With r²SCAN, we obtain for PdSe (space group P4₂/mmc) (under 1.5 GPa pressure) a near-Fermi-level density of states (DOS, window half-width ≈ 0.2 eV) of 0.281 states/eV per atom and a ⟨vF⟩ of 2.418 10⁵ m/s.

Calculations on Y₂ZnAl (space group Amm2) with WC yield a near-Fermi-level density of states (DOS, window half-width ≈ 0.2 eV) of 1.096 states/eV per atom and a ⟨vF⟩ of 2.430 10⁵ m/s.

Calculations on VPtGa (space group P-62m) with LAK yield a near-Fermi-level density of states (DOS, window half-width ≈ 0.2 eV) of 0.697 states/eV per atom, a degree of spin polarisation around EF of 66.08 % and a highest spin magnetic moment among all atomic sites of 1.748 Bohr magnetons.

With r²SCAN, we obtain for CuInAu₂Sn₂ (space group R3m) a near-Fermi-level density of states (DOS, window half-width ≈ 0.2 eV) of 0.312 states/eV per atom, an orientationally averaged unscreened plasma frequency of 6.427 eV, a bare in-plane plasma frequency ωp,ab of 6.506 eV, a ħω_p,c of 6.264 eV, an orientation-averaged ρλ product of 13.30 10⁻¹⁶ Ω m² and an ab-plane ρ × λ of 12.91 10⁻¹⁶ Ω m².

Calculations on CdPdAu₆ (space group I4/mmm) with BLYP (remark: doubtful) yield a near-Fermi-level density of states (DOS, window half-width ≈ 0.2 eV) of 0.325 states/eV per atom.

Calculations on Au₆In (space group P4/mmm) (in the unit cell of Au₆Ag) with LDA (VWN) yield a near-Fermi-level density of states (DOS, window half-width ≈ 0.2 eV) of 0.320 states/eV per atom.

Calculations on WVS₂Se₂ (space group P-6m2) with DFT-LDA yield a near-Fermi-level density of states (DOS, window half-width ≈ 0.2 eV) of 0.522 states/eV per atom, a highest spin magnetic moment among all atomic sites of 0.020 Bohr magnetons and a degree of spin polarisation around EF of -2.37 %.

With r2SCAN-L, we obtain for rock-salt HgS a near-Fermi-level density of states (DOS, window half-width ≈ 0.2 eV) of 0.471 states/eV per atom and a ⟨vF⟩ of 4.799 10⁵ m/s.